DFT results

compound; space group; method; density of states within about 0.2 eV of the Fermi energy [states/eV per atom]; Fermi velocity averaged over the Fermi surface [10⁵ m/s]
ZrCd₃; Pm3̄m; DFT-r2SCAN; 0.778; 4.116